{"formula": "C12H22F3OP", "sg": "Cc", "xc": "r2SCAN meta-GGA", "r2SCAN E_g w/o SOC [eV]": 4.24}
{"formula": "S₂SnSr", "sg": "Cm", "xc": "r²SCAN+rVV10", "nearest-neighbour Sn–S distance [Å]": 2.59, "nearest-neighbour Sr–S distance [Å]": 2.98}